First-principles data

When an In atom (bonded to 5 O at 2.10 to 2.23 Å) in a-InZnO (In:Zn = 1:5) (melt-quench model no. 2, without defects) is calculated with LAK on r2SCAN geometries (remark: such values missed their lab check, which had only other elements; a learned potential made the glass), the quadrupole coupling C_Q of ¹¹⁵In is 166 MHz.
When a Co atom (bonded to 4 C, and to 2 Si and 2 Ni of the surface) of intact adsorbed CoCp(CO)2 on pristine (010) facet of Pnma NiSi (smallest lattice constant b) (coverage 0.89 × 10¹⁴ cm⁻²) is calculated with r2SCAN on r2SCAN+rVV10 geometries (remark: the thin slab distorts; the surface is metastable, as it has a lower form; partly dissociated, with a bond stretched by over 18%; a bond of the surface opens), the Bader charge of Co (ground state) is 0.23 e, the Bader charge of Co (with the core hole, counting its charge) is 0.16 e and the adsorbate's gain of Bader electrons with the core hole (which overstates the charge transfer) is 0.90.
We ran HSE on polar orthorhombic (Pca21) HfO2 with Zr on 75% of the cation sites, with the dopants filling adjacent cation planes in turn, normal to the polar phase's c axis (stress-free, Zr24Hf8O64 cell, single domain, axis 1 the long one and 3 along the polarization as counted from fluorite) (remark: not checked against measurements) and found that its piezoelectric constant e33 is -1.38 C/m², its piezoelectric constant e31 is -1.96 C/m², its piezoelectric constant e32 is -1.68 C/m², its piezoelectric constant e15 is -0.32 C/m² and its piezoelectric constant e24 is 0.62 C/m².
When the silicon (110) surface, fully hydrogen-terminated with one H per top Si atom, after adsorbing 2.4 HCl per nm² (surface area of 1.25 nm² per cell) is calculated with r2SCAN+rVV10 (remark: a rebuilt layer, which a real surface needn't reach), the mean Bader charge before the modification (surface Si bonded to 1 H of the added atoms) is 0.33 e, the mean Bader charge after the modification (surface Si bonded to 1 H of the added atoms) is 1.02 e, the mean length of the intact back bonds to Si before the modification (surface Si bonded to 1 H of the added atoms) is 2.350 Å and the mean length of the intact back bonds to Si after the modification (surface Si bonded to 1 H of the added atoms) is 2.345 Å.
When an added K atom in a-SiBCN (8% H) (in charge state +1, mean value across supercells) is calculated with HSE06 on r2SCAN geometries (remark: not checked against measurements; the glass is a bond-switching model; the guest binds to a flaw of the glass in some cells), the barrier to migrate 10 Å from its lowest site is 1.46 eV.
We ran LAK on r2SCAN geometries on an O atom (bonded to 2 Ga and 1 Zn; 2.91 Å from the defect) at an O vacancy holding two H (charge 0; as two H on metals; the missing O was bonded to 2 In and 1 Ga; nearest metals In at 1.8 Å, Ga at 1.8 Å, In at 2.3 Å, Ga at 3.1 Å and Ga at 3.2 Å) in amorphous In-Ga-Zn-O (In:Ga:Zn = 1:3:2) (remark: such values missed their lab check; a learned potential made the glass) and found that its quadrupole coupling C_Q of ¹⁷O is -3.92 MHz.
When the gas-phase silylation AlH(CH3)2 + SiH4 → Al(SiH3)(CH3)2 + H2 is calculated with transition-state theory with Eckart tunneling on ωB97M-V//ωB97X-D3(BJ) (remark: not checked against measurements), the log10 of the reaction probability per collision (100 °C, high-pressure limit) is -19.1, the log10 of the reaction probability per collision (200 °C, high-pressure limit) is -15.9, the log10 of the reaction probability per collision (300 °C, high-pressure limit) is -13.8 and the log10 of the reaction probability per collision (400 °C, high-pressure limit) is -12.3.
We ran LAK on r2SCAN geometries on a Zn atom (bonded to 3 O; 3.21 Å from the defect) at an O vacancy holding two H (charge 0; as two H on metals; the missing O was bonded to 1 In, 1 Ga and 1 Zn; nearest metals Ga at 1.7 Å, Zn at 1.8 Å, In at 2.7 Å, Zn at 2.8 Å and In at 3.5 Å) in a-InGaZnO4 at a low density of 5.24 g/cm³ (remark: such values missed their lab check; a learned potential made the glass) and found that its quadrupole coupling C_Q of ⁶⁷Zn is 53.2 MHz.
We ran scalar-relativistic r2SCAN on a single gas-phase pair of neutral Ca and Ba atoms (lowest electronic state found, positive when Ba carries the partial positive charge) and found that its dipole moment (1.3 Å apart) is 0.04 D, its dipole moment (1.4 Å apart) is 0.53 D, its dipole moment (1.5 Å apart) is 0.44 D, its dipole moment (1.6 Å apart) is 0.42 D, its dipole moment (1.8 Å apart) is -0.43 D and its dipole moment (2 Å apart) is 0.41 D.
We ran r2SCAN+rVV10 on a single Cu adatom on a pseudomorphic Cu monolayer on Ir(111) (remark: this method missed its lab check on metal adatoms; the added element's arrangement is assumed) and found that its adsorption energy from the free atom (negative if bound) is -3.419 eV.
When a freestanding (110) film of cubic-phase CeO2 (fluorite, space group Fm-3m) with a thickness of 4 cation layers (clean slab) is calculated with r2SCAN+rVV10 (remark: not checked against measurements), the spacing between cation layers 1 and 2 (counted from the surface, mean of both faces) is 1.600 Å and the spacing between cation layers 2 and 3 (counted from the surface, mean of both faces) is 2.180 Å.
When the gas-phase reaction Ti(N(CH3)2)4 + Si(OH)(NH2)3 → Ti(OSi(NH2)3)(N(CH3)2)3 + HN(CH3)2 (second reactant: a molecular model of a silanol on nitride; surface modeled: silicon nitride) is calculated with ωB97X-D3(BJ), the activation entropy at 298 K and 1 bar (from separated reactants, singlet path) is -217.1 J/(mol K) and the zero-point contribution to the activation enthalpy (from separated reactants, singlet path) is 2.0 kJ/mol.
When the complex formed by a F substitutional on O and interstitial H in quartz (SiO2) (P3_221) (ground-state configuration in each charge state) is calculated with HSE (remark: the pair may not be bound; not checked against measurements), the change in formation energy at a hydrostatic volume change of -1.5% (charge -2, Fermi level at the valence band top) is 55 meV, the change in formation energy at a hydrostatic volume change of +1.5% (charge -2, Fermi level at the valence band top) is -58 meV, the change in formation energy at -2% biaxial strain in the (001) plane (charge -2, Fermi level at the valence band top) is 139 meV, the change in formation energy at +2% biaxial strain in the (001) plane (charge -2, Fermi level at the valence band top) is -142 meV, the change in formation energy at -1% strain under uniaxial stress along [100] in the most favourable orientation (charge -2, Fermi level at the valence band top) is 29 meV and the change in formation energy at +1% strain under uniaxial stress along [100] in the most favourable orientation (charge -2, Fermi level at the valence band top) is -61 meV.
When the reaction TiCl4* + AlH2* → AlH2Cl* + TiCl3* on Al-terminated γ-TiAl(110) is calculated with optB88-vdW//rev-vdW-DF2 (remark: the same calculation in rev-vdW-DF2 missed its lab check), the activation barrier from the separately adsorbed reactants is 0.40 eV.
When a-ZrO2/a-Al2O3 interface with a nearby oxygen vacancy (with the Fermi level at the a-ZrO2 VBM and O2 molecules as reference state, 5.2 Å into a-Al2O3 from interface 2, 3 aluminum neighbors) is calculated with HSE (remark: one site in one model; a lower structure may be missing; not checked against measurements), the formation energy (charge +2) is -1.52 eV.
We ran vdW-DF2 on SiH2(NHtBu)2 adsorbed on bare CoSi2(111), ending in a Si-Co-Si trilayer (coverage 0.91 per nm², intact) (remark: not checked against measurements; at best metastable, as a reacted form is lower in r2SCAN+rVV10) and found that its adsorption energy (negative if bound) is -0.71 eV.
We ran transition-state theory on ωB97M-V//r2SCAN+rVV10 on the reaction C5H7O2* + H2 → Hacac + H* at a full inhibitor layer of acetylacetone (enol) (bound by Hacac + OH* → C5H7O2* + H2O; 3.6 per nm²) on amorphous Al2O3 surface bearing 7.2 OH groups per nm² (1.11 nm² slab cell, gas phase at 10 Pa) (remark: r2SCAN+rVV10 missed its lab check on layers' densities and losses; one patch of a glass that a learned potential made; the slab has a lower form) and found that its Arrhenius activation energy of the reaction from the adsorbed state (250 °C) is 1.84 eV, its log10 of the rate constant of the reaction from the adsorbed state in s⁻¹ (250 °C) is -6.5, its log10 of the reverse rate constant in s⁻¹ (250 °C) is 12.2 and its log10 of the reaction probability per collision (250 °C) is -19.5.
We ran r2SCAN+rVV10 on a free-standing (101) slab of tetragonal (P42/nmc) HfO2 with 6 cation layers (orientation referred to a 3.6 Å × 3.6 Å × 5.2 Å cell, uncovered faces, each 45 Å² cell containing 2 In in place of central-layer Hf plus 1 O vacancy) (remark: not checked against measurements; the doped film is only metastable) and found that its solution energy (taking up bixbyite In2O3 and giving off monoclinic HfO2) is 0.953 eV per In and its magnitude of the change on doping in the vacuum-level step is 0.67 eV.
When the gas-phase reaction Pt(MeCp)Me3 + H2O → PtMe3(OH) + MeCpH is calculated with ωB97M(2)//PBE0-D3(BJ) (remark: not checked against measurements; the saddle lies below the separated products; the barrier from the reactants' complex may be much higher), the activation enthalpy at 298 K (one step, from separated reactants) is 103.8 kJ/mol.
When RuCl2(CO)2 on O/Ru(0001) at an O precoverage of 9.8 atoms/nm² (in-plane cell area 1.02 nm²) is calculated with rev-vdW-DF2, the shortest bond from adsorbate Ru to surface Ru is 2.69 Å, the shortest bond from adsorbate Cl to surface Ru is 2.40 Å, the Ru-C bond length within the adsorbate is 1.86 Å, the C-O bond length within the adsorbate is 1.15 Å and the Ru-Cl bond length within the adsorbate is 2.42 Å.
When an O atom (bonded to 3 Hf at 2.02 to 2.40 Å; 3.8 Å from the defect's centre; 4.3 Å into the amorphous HfO2 from the interface) at a regular Hf atom (as a self-trapping site) (charge -1; spin moment 1 μB; 2.0 Å into the amorphous HfO2 from the interface) in a stack of a-HfO2/a-SiO2 stack is calculated with PBEsol ΔSCF on HSE06 geometries (remark: atoms' shifts narrowly missed their lab check; one small model of the interface; the mean of any spin-split line; includes a wider rearrangement of the stack), the core-level O 1s binding-energy shift (relative to the mean line inside the amorphous HfO2 without the defect) is -0.69 eV.
When the gas-phase dissociative ionization e⁻ + HfCp2(OMe)2 → HfCp2(OMe) + OCH3⁺ (rearranged) + 2 e⁻ is calculated with PBE0-D3(BJ)//ωB97X-D3(BJ) (remark: not checked against measurements), the thermochemical threshold energy at 0 K is 11.44 eV.
When the reaction Ru(acac)* → Ru* + acac* on Al-terminated RuAl(100) (acac: acetylacetonate) is calculated with r2SCAN+rVV10//rev-vdW-DF2 (remark: this method puts whole depositions too far uphill), the reaction energy (each species adsorbed separately) is 0.61 eV.
We ran HSE06-D3(BJ)//r2SCAN+rVV10 on the etch step NF3(g) → F (on 2 Mo) + NF2 (near the surface, with no covalent bond to it) (NF3 breaking its N-F bond) on monolayer MoS2, with one top S in 16 missing (simulation cell of 1.40 nm²) (remark: its k-points omit Γ, so the gap may be too wide) and found that its computed gap of the thin slab with its surface states (before the step) is 1.68 eV, its highest occupied level of the slab (before the step, relative to vacuum) is -6.28 eV, its lowest unoccupied level of the slab (before the step, relative to vacuum) is -4.60 eV and its computed gap of the thin slab with its surface states (at the transition state) is 1.56 eV.
We ran LAK on r2SCAN geometries on an O atom (neighbours In at 2.19 Å (which has 4 O), In at 2.20 Å (5 O), In at 2.21 Å (6 O), In at 2.24 Å (5 O); 2.76 Å from the defect) at an O vacancy (charge 0; the missing O was bonded to 2 In and 1 Ga; nearest metals Ga at 1.7 Å, In at 1.9 Å, In at 2.0 Å, Ga at 3.7 Å and In at 3.7 Å) in amorphous In-Ga oxide (In:Ga = 1:1) (remark: such values missed their lab check; a learned potential made the glass; the structure isn't a minimum in HSE06) and found that its quadrupole coupling C_Q of ¹⁷O is 1.60 MHz and its field-gradient asymmetry η is 0.33.
We ran PBE0-D3(BJ) on the gas-phase reaction GeCl3(OiPr) → GeCl3(OH) + propene and found that its magnitude of the transition state's imaginary frequency is 1243 cm-1, its C-H distance in the transition state (breaking bond) is 1.242 Å, its O-C distance in the transition state (breaking bond) is 2.183 Å and its O-H distance in the transition state (forming bond) is 1.458 Å.
We ran r²SCAN on Al-doped m-ZrO2 (P21/c), 12.5 cat% Al, with 3.12% compensating O vacancies (σ = 0, single SQS configuration, Zr28Al4O62) and found that its mean static permittivity (at fixed strain) is 20.5, its lowest principal static permittivity (at fixed strain) is 17.0, its middle principal static permittivity (at fixed strain) is 20.9 and its highest principal static permittivity (at fixed strain) is 23.7.
When the rupture of the silicon–chlorine bond in Si(OSiH3)(OH)2-Cl (a molecular model of SiO2 with residual chlorine) by the OH⁻ ion in aqueous medium (direct mechanism with no adduct intermediate, 3 additional explicit waters, etchant concentration 1 mol/L) is calculated with ωB97M-V/SMD//B3LYP-D4 (remark: this method missed its lab check), the Gibbs energy of the reactant complex relative to the separated reactants (25 °C) is -30.4 kJ/mol, the Gibbs energy of the transition state relative to the separated reactants (Si-O forms and Si-Cl breaks, 25 °C) is 14.9 kJ/mol and the Gibbs energy of the product complex relative to the separated reactants (25 °C) is -118.6 kJ/mol.
Experimentally, IrO2 (P42/mnm) has a formation enthalpy of -242 kJ/mol. We ran r2SCAN+rVV10//rev-vdW-DF2 on IrO2 (P4_2/mnm) (remark: not checked against measurements) and found that its formation energy is -0.99 eV/atom.
When the reaction Si-O + HCl → Si-Cl + H-O of one molecule with one Si-O bond in amorphous carbon-doped silicon oxide (SiCOH) with a methyl/Si molar ratio of two thirds (represented by Si27C18O45H54) (for one 1.63 Å Si–O bond selected for low transition-state energy, attacked Si coordinated by 3 O and 1 C, leaving O by 2 Si, Si–O–Si angle 140°) is calculated with transition-state theory on r2SCAN+rVV10 (remark: not checked against measurements; the glass is a bond-switching model; may be several orders of magnitude too high; rough, as the saddle's unstable mode wasn't resolved; no tunnelling or back reaction), the log10 of the rate constant in s⁻¹ (once the molecule is beside the bond, 25 °C) is -9.8 and the log10 of the rate per bond in s⁻¹ (in equilibrium with the gas at 1 bar, 25 °C) is -10.6.
We ran RPBE on rescaled rev-vdW-DF2 geometries on outward diffusion of H at the Si-terminated C54-TiSi2(111) surface (axes a < b < c, the most weakly bound atom of an adsorbed layer of 10.3 H atoms/nm² (7 per cell), with the others left on the surface, from its most stable site up to 2.15 Å deep to that on the surface) (remark: not checked against measurements; the clean surface is partly reconstructed; the shallow and deep sites lie at nearly one depth; the layer reconstructs the surface, and other reconstructions may be lower) and found that its overall barrier (without zero-point energy) is 0.42 eV.
We ran rev-vdW-DF2//r2SCAN+rVV10 on a neutral Be atom on Ga's site in H-passivated GaN(0001) (H coverage of 3/4 monolayer, surface supercell of 1.05 nm²) (remark: r2SCAN+rVV10 missed its lab check; the polar slab has an unscreened field) and found that its segregation energy from the fifth atomic layer to the top atomic layer (a covered site) (negative if favourable) is 0.29 eV, its segregation energy from the fifth atomic layer to the top atomic layer (a threefold site) (negative if favourable) is -0.54 eV and its segregation energy from the fifth atomic layer to the third atomic layer (negative if favourable) is -0.04 eV.